First-principles data

α-cristobalite SiO2(101) with 4.9 single silanols per nm², O atom (in C4H12NO3Si; bonded to 2 O) of the adsorbed product of the step O-SiMe2(NMe2)* + O3 → O-SiMe2(NMeCH2-OOOH)* (earlier: SiMe2(NMe2)2 binds at O-H and loses NMe2 as HNMe2), coverage 0.61 per nm² by r2SCAN+rVV10 (remark: the product may have lower forms) => shortest O-O bond distance 1.41 Å, longest O–O bond length 1.47 Å, z coordinate relative to the highest non-hydrogen atom of the slab without adsorbate 2.2 Å